We ran HSE on Zn2HfSnO6 in No. 146 (1/1 superlattice) (remark: doubtful) and found that its hole eff. mass (directional harmonic avg.) is 5.817 mₑ.

When MnZnMo2O8 in P-1 (2 + 2 superlattice) is calculated with r²SCAN (remark: doubtful), the hole eff. mass (directional harmonic avg.) is 1.560 mₑ.

We ran r²SCAN on ordered Cs0.5Rb0.5BrCl2 in No. 166 (1/1 superlattice) (remark: doubtful) and found that its hole eff. mass (directional harmonic avg.) is 2.172 mₑ.

We ran r²SCAN on Rb2Pt3Se4 in No. 69 and found that its hole eff. mass (directional harmonic avg.) is 0.753 mₑ.